DFT results

Q: What does r2SCAN + SOC give for copper cadmium rhodium fluoride (CuCdRhF6) (P4_2nm, no. 102)?
A: The spin splitting ΔEVB is 9 meV, the conduction-band spin splitting is 0.00 meV and the CB spin-splitting coefficient α is 0.06 eV Å.

Q: What does r2SCAN + SOC give for NaAcP2S6 (P-1)?
A: The spin splitting ΔEVB is 0.00 meV, the coefficient α of the SOC-induced valence-band spin splitting is 0.00 eV Å, the conduction-band spin splitting is 0.00 meV and the CB spin-splitting coefficient α is 0.00 eV Å.

Task: estimate the r2SCAN + SOC result for bismuth iodide (BiI3) (P-31m, no. 162).
Answer: spin splitting ΔEVB 0.00 meV, coefficient α of the SOC-induced valence-band spin splitting 0.00 eV Å, conduction-band spin splitting 0.00 meV and CB spin-splitting coefficient α 0.00 eV Å

Q: What does r2SCAN + SOC give for Li2LaAtO6 (R-3, no. 148)?
A: The spin splitting ΔEVB is 0.00 meV, the coefficient α of the SOC-induced valence-band spin splitting is 0.00 eV Å, the conduction-band spin splitting is 0.00 meV and the CB spin-splitting coefficient α is 0.00 eV Å.

Task: estimate the r2SCAN + SOC result for RbBa(CO3)F (P-6m2).
Answer: spin splitting ΔEVB 0.00 meV and conduction-band spin splitting 0.00 meV

Q: What does r2SCAN + SOC give for AgAlGeSe4 (I-4, no. 82)?
A: The spin splitting ΔEVB is 24 meV, the conduction-band spin splitting is 2 meV and the CB spin-splitting coefficient α is 0.08 eV Å.

Task: estimate the r2SCAN + SOC result for Cs3Zr7BCl20 (R-3c, no. 167).
Answer: spin splitting ΔEVB 0.00 meV, coefficient α of the SOC-induced valence-band spin splitting 0.00 eV Å, conduction-band spin splitting 0.00 meV and CB spin-splitting coefficient α 0.00 eV Å

Q: What does r2SCAN + SOC give for Cs3KBr4 (Cmmm)?
A: The spin splitting ΔEVB is 0.00 meV, the coefficient α of the SOC-induced valence-band spin splitting is 0.00 eV Å, the conduction-band spin splitting is 0.00 meV and the CB spin-splitting coefficient α is 0.00 eV Å.

Q: What does r2SCAN + SOC give for Hg4GeS6 (Cc, no. 9)?
A: The spin splitting ΔEVB is 10 meV, the coefficient α of the SOC-induced valence-band spin splitting is 0.40 eV Å, the conduction-band spin splitting is 0.00 meV and the CB spin-splitting coefficient α is 0.12 eV Å.

Task: estimate the r2SCAN + SOC result for C14H15NO2S (P-1, no. 2).
Answer: spin splitting ΔEVB 0.00 meV, coefficient α of the SOC-induced valence-band spin splitting 0.00 eV Å, conduction-band spin splitting 0.00 meV and CB spin-splitting coefficient α 0.00 eV Å

Task: estimate the r2SCAN + SOC result for cesium chloride (CsCl3) (R-3m, no. 166).
Answer: spin splitting ΔEVB 0.00 meV, coefficient α of the SOC-induced valence-band spin splitting 0.00 eV Å, conduction-band spin splitting 0.00 meV and CB spin-splitting coefficient α 0.00 eV Å

Q: What does r2SCAN + SOC give for HgGeF5 (P-1, no. 2)?
A: The spin splitting ΔEVB is 0.00 meV, the coefficient α of the SOC-induced valence-band spin splitting is 0.00 eV Å, the conduction-band spin splitting is 0.00 meV and the CB spin-splitting coefficient α is 0.00 eV Å.

Q: What does r2SCAN + SOC give for BaP4O11 (P2_1/c, no. 14)?
A: The spin splitting ΔEVB is 0.00 meV, the coefficient α of the SOC-induced valence-band spin splitting is 0.00 eV Å, the conduction-band spin splitting is 0.00 meV and the CB spin-splitting coefficient α is 0.00 eV Å.

Task: estimate the r2SCAN + SOC result for sodium tin bromide (Na2Sn3Br8) (C2/m, no. 12).
Answer: spin splitting ΔEVB 0.00 meV, coefficient α of the SOC-induced valence-band spin splitting 0.00 eV Å, conduction-band spin splitting 0.00 meV and CB spin-splitting coefficient α 0.00 eV Å

Task: estimate the r2SCAN + SOC result for lithium gallium iodide (LiGaI4) (P2_1/c, no. 14).
Answer: spin splitting ΔEVB 0.00 meV, coefficient α of the SOC-induced valence-band spin splitting 0.00 eV Å, conduction-band spin splitting 0.00 meV and CB spin-splitting coefficient α 0.00 eV Å

Task: estimate the r2SCAN + SOC result for C9H14CuF3O3S (P-1).
Answer: spin splitting ΔEVB 0.00 meV, coefficient α of the SOC-induced valence-band spin splitting 0.00 eV Å, conduction-band spin splitting 0.00 meV and CB spin-splitting coefficient α 0.00 eV Å

Task: estimate the r2SCAN + SOC result for CsK2OI (P4/mmm, no. 123).
Answer: spin splitting ΔEVB 0.00 meV, coefficient α of the SOC-induced valence-band spin splitting 0.00 eV Å, conduction-band spin splitting 0.00 meV and CB spin-splitting coefficient α 0.00 eV Å

Q: What does r2SCAN + SOC give for Bi2Cu2HfO4Se2 (I4/mmm, no. 139)?
A: The spin splitting ΔEVB is 0.00 meV, the coefficient α of the SOC-induced valence-band spin splitting is 0.00 eV Å, the conduction-band spin splitting is 0.00 meV and the CB spin-splitting coefficient α is 0.00 eV Å.

Q: What does r2SCAN + SOC give for rubidium bismuth neptunium oxide (Rb2BiNpO6) (Fm-3m, no. 225)?
A: The spin splitting ΔEVB is 0.00 meV, the coefficient α of the SOC-induced valence-band spin splitting is 0.00 eV Å, the conduction-band spin splitting is 0.00 meV and the CB spin-splitting coefficient α is 0.00 eV Å.

Q: What does r2SCAN + SOC give for Cs2KGa9 (I-4m2)?
A: The spin splitting ΔEVB is 30 meV and the conduction-band spin splitting is 2 meV.

Q: What does r2SCAN + SOC give for Ca3GeO4Cl2 (Pnma)?
A: The spin splitting ΔEVB is 0.00 meV, the coefficient α of the SOC-induced valence-band spin splitting is 0.00 eV Å, the conduction-band spin splitting is 0.00 meV and the CB spin-splitting coefficient α is 0.00 eV Å.

Task: estimate the r2SCAN + SOC result for cesium silver iodide (Cs5AgI4) (I4/mmm, no. 139).
Answer: spin splitting ΔEVB 0.00 meV, coefficient α of the SOC-induced valence-band spin splitting 0.00 eV Å, conduction-band spin splitting 0.00 meV and CB spin-splitting coefficient α 0.00 eV Å

Task: estimate the r2SCAN + SOC result for PtS2 (P21/c).
Answer: spin splitting ΔEVB 0.00 meV, coefficient α of the SOC-induced valence-band spin splitting 0.00 eV Å, conduction-band spin splitting 0.00 meV and CB spin-splitting coefficient α 0.00 eV Å

Task: estimate the r2SCAN + SOC result for SnGeO3 (C2/c, no. 15).
Answer: spin splitting ΔEVB 0.00 meV, coefficient α of the SOC-induced valence-band spin splitting 0.00 eV Å, conduction-band spin splitting 0.00 meV and CB spin-splitting coefficient α 0.00 eV Å